Calculated properties

amorphous HfO2 with 6.7 OH per nm², inhibitor layer of aniline (bound by aniline + OH* → C6H6N* + H2O), 1.19 nm² cell by r2SCAN+rVV10 (remark: this method missed its lab check on layers' densities and losses; one patch of a glass that a learned potential made) => reaction energy per added molecule from 0 to 0.8 per nm² 0.23 eV, reaction energy per added molecule from 0.8 to 1.7 per nm² 0.29 eV, reaction energy per added molecule from 1.7 to 2.5 per nm² 0.33 eV, reaction energy per added molecule from 2.5 to 3.3 per nm² 0.33 eV
interstitial C at the (101) twin boundary in MnP-type NiSi, one solute atom per 1.01 nm² by r2SCAN meta-GGA (remark: not checked against measurements) => interstitial segregation energy from bulk NiSi at the lowest-energy segregation site (negative if exothermic) -1.35 eV
IrOCp adsorbed on Ir(111) by optB88-vdW//rev-vdW-DF2 (remark: the same calculation in rev-vdW-DF2 missed its lab check) => formation energy relative to Ir(s), CH4(g), H2O(g) and H2(g) 5.53 eV
6.25 cat% Y-doped polar orthorhombic HfO2 (Pca21) with charge-compensating vacancies on 1.56% of the oxygen sites and dopants sequentially filling neighboring cation layers perpendicular to the c axis, fully relaxed Hf30Y2O63 supercell, single-domain, x_1 along the long axis and x_3 along P, with P referenced to fluorite by HSE06 hybrid DFT (remark: not checked against measurements) => piezoelectric strain coefficient d33 -1.5 pm/V, piezoelectric strain coefficient d31 -3.2 pm/V, piezoelectric strain coefficient d32 -1.8 pm/V, piezoelectric strain coefficient d15 -2.8 pm/V, piezoelectric strain coefficient d24 5.8 pm/V, effective piezoelectric coefficient d33,f of a clamped film along c -2.99 pm/V
amorphous form of InGaZnO4, O atom (bonded to 2 In and 2 Zn; 2.55 Å from the defect) at an O vacancy (charge +2; the missing O was bonded to 3 In and 1 Zn; nearest metals In at 2.2 Å, Zn at 2.3 Å, In at 2.4 Å, In at 2.6 Å and Ga at 3.1 Å) by r2SCAN meta-GGA (remark: such values missed their lab check; a learned potential made the glass) => oxygen-17 quadrupolar coupling C_Q 1.95 MHz, ηQ 0.65
gas-phase dissociative ionization e⁻ + HfCl3(Me-amd) → HfCl3⁺ + Me-amd + 2 e⁻, Me-amd: N,N'-dimethylacetamidinato by PBE0-D3(BJ)//ωB97X-D3(BJ) (remark: not checked against measurements) => thermochemical threshold Eth(0 K) 12.80 eV
gaseous Al2(OtBu)6 in the saturated vapor over solid Al2(OtBu)6, molecular crystal, space group P-1, 1 formula unit per primitive cell, hypothetical packing copied from the In analogue, an ordered model of a disordered crystal by r2SCAN+rVV10//rev-vdW-DF2 (remark: the same calculation in rev-vdW-DF2 missed its lab check on differences between like compounds; melting and decomposition are ignored) => molar fraction at a saturation vapour pressure of 1 Torr 1
the reaction MoH2Cp2(g) + 4/3 (CH3)2NNH2(g) → Mo(s) + 2 cyclo[CH2CH2CH2CHCH](g) + 4/3 CH3NCH2(g) + 2/3 N2(g) by optB88-vdW//rev-vdW-DF2 (remark: this method missed its lab check, putting depositions too far uphill) => ΔEel for the reaction -1.59 eV, ΔG at 200 °C with each gas at 1 bar -2.97 eV, ΔG at 300 °C with each gas at 1 bar -3.26 eV, ΔG at 400 °C with each gas at 1 bar -3.54 eV
dissociative electron attachment to gas-phase FeF(CO)3 yielding Fe(CO)3⁻ + F by ωB97M-V//ωB97X-D3(BJ) (remark: not checked against measurements; far from the other functionals; a ground state's spin is unsure) => thermochemical threshold Eth(0 K) 3.32 eV
surface-fluorinated bixbyite Y2O3(111) (3.1 F_br/nm²), surface O atom (bonded to 3 Y; 0.5 Å below the surface's top heavy atom; one of 9 alike) by PBEsol ΔSCF on r2SCAN+rVV10 geometries (remark: its lab check passed, but had no case like this) => O 1s CEBE (vs. vacuum, calibrated to one measured line) 533.75 eV, XPS chemical shift of O 1s from the substrate component -0.47 eV
Si vacancy near the interface of SiO2 on 4H-SiC(11-20), 6.8 Å into the 4H-SiC from interface 2, at a site bonded to 4 C, Fermi level at the VBM of 4H-SiC, against Si by r2SCAN meta-GGA (remark: one site in one model; the defect moves or rebonds away from this site; not checked against measurements) => ΔEf, charge state +2 4.75 eV, ΔEf, charge state +1 5.69 eV, ΔEf, charge state 0 7.32 eV
hydroxylated monoclinic ZrO2(-111), with 4.5 bridging OH per nm², inhibitor layer of butylphosphonic acid (bound by BuPO3H2 + OH* → PC4H10O3* + H2O), 1.33 nm² cell by rev-vdW-DF2//r2SCAN+rVV10 (remark: r2SCAN+rVV10 missed its lab check on layers' densities and losses) => saturation density of molecules, until sites are exhausted or further molecules bind over 1.0 eV more weakly than the first 4.5 molecules per nm²
SiO2(101) (α-cristobalite, single SiOH: 4.9 nm⁻²), O atom (in C4H11O2Si; bonded to C and Si; accepting an H bond from O) of the adsorbed product of the step O-Si(nPr)(OMe)2* + H2O → O-Si(nPr)(OH)(OMe)* + MeOH (earlier: Si(nPr)(OMe)3 binds at O-H and loses OMe as MeOH), adsorbed at an areal density of 0.61/nm² by r2SCAN+rVV10 (remark: the product may have lower forms) => oxygen–carbon bond length 1.43 Å, oxygen–silicon bond length 1.64 Å, H···acceptor distance of the hydrogen bond accepted from O 1.94 Å, Δz above the uppermost heavy atom of the adsorbate-free surface 1.4 Å
the product complex of the gas-phase ligand exchange AlH(CH3)2 + BCl3 → AlH(CH3)Cl + BCl2CH3, singlet by ωB97X-D3(BJ) => Mayer bond order for the additional inter-reactant H-B bond 0.59, Hirshfeld charge of the first reactant fragment 0.25 e
AlOF in amorphous form, reaction Al(NMe2)* + 2 F* → Al vacancy + AlF2(NMe2)(g) at a top Al atom (originally bonded to 4 F and 2 O), reconstructed surface, 1.39 nm² cell by rev-vdW-DF2//r2SCAN+rVV10 (remark: not checked against measurements; one site of one small amorphous model) => energy change on desorption of the etch product 4.77 eV
Al(Me-amd) adsorbed on Al/Ni-terminated NiAl(110), Me-amd: N,N'-dimethylacetamidinate by RPBE//rev-vdW-DF2 (remark: the same calculation in rev-vdW-DF2 missed its lab check) => formation energy relative to Al(s), CH4(g), NH3(g) and H2(g) 3.78 eV
Li2PdIn (F-43m), averaged over orientations, single crystal with fully diffuse surfaces by PBEsol + a Boltzmann size-effect model (remark: not checked against measurements; its bulk resistivity comes from a calculation that missed its lab check) => 295 K resistivity of a square nanowire, 5 nm × 5 nm cross-section 25.2 micro-ohm cm, 295 K resistivity of a square nanowire, 10 nm × 10 nm cross-section 16.5 micro-ohm cm, 295 K resistivity of a square nanowire, 20 nm × 20 nm cross-section 12.1 micro-ohm cm, 295 K resistivity of a square nanowire, 50 nm × 50 nm cross-section 9.57 micro-ohm cm
Ar–Mo pair (neutral atoms, isolated), lowest state found, E(AB) − E(A) − E(B) by scalar-relativistic PBE0 (remark: not checked against measurements) => interaction energy at a separation of 1.2 Å 55.63 eV, interaction energy at a separation of 1.3 Å 37.76 eV, interaction energy at a separation of 1.4 Å 25.81 eV, interaction energy at a separation of 1.5 Å 17.72 eV, interaction energy at a separation of 1.6 Å 12.21 eV, interaction energy at a separation of 1.8 Å 5.965 eV
Ni 3-atom cluster supported on TiN(111) with a complete NH layer occupying the next layer of N sites, unreacted with the surface by r2SCAN+rVV10 (remark: this method missed its lab check; an idealized termination) => energy of the heaped or upright form less the flat-lying form 1.58 eV
Ga(NMe2)3 adsorbed on hydroxylated α-Al2O3(0001), with 15.3 bridging OH per nm², coverage 0.73 per nm², intact by ωB97M-V//r2SCAN+rVV10 (remark: not checked against measurements; counts from the monomer, though the vapour can be largely dimers) => binding energy to the surface (negative if bound) -1.59 eV
gas-phase dissociation HfCl2(NEtMe)⁺ (rearranged) → HfCl(NEtMe) + Cl⁺ by ωB97M-V//ωB97X-D3(BJ) (remark: not checked against measurements; the spin-orbit correction may lower a closed shell slightly too much) => energy change on dissociation at 0 K 11.71 eV
zinc-blende GaAs (F-43m, no. 216), complex formed by a gallium monovacancy and arsenic-site nitrogen, charge -2, spin 1/2, about C1 symmetry, nucleus: As with 3 Ga at 2.43 to 2.47 Å, 3.52 Å from the atom with the most spin by DD-PBE0 on HSE06 geometries => eQV_zz/h at the ⁷⁵As nucleus 38.0 MHz, Voronoi spin population of the atom 0.204 electrons
gas-phase F-loss channel [HfFCl2]⁺ → [HfCl2]⁺ + F by ωB97M-V//ωB97X-D3(BJ) (remark: not checked against measurements) => energy change on dissociation at 0 K 6.45 eV
gaseous CuF(vtms), name: fluoro(vinyltrimethylsilane)copper by r2SCAN-D4//ωB97X-D3(BJ) (remark: not checked against measurements; the double hybrid and the other functionals disagree) => vertical IP 9.06 eV, adiabatic ionization potential with rearrangement of the cation 8.58 eV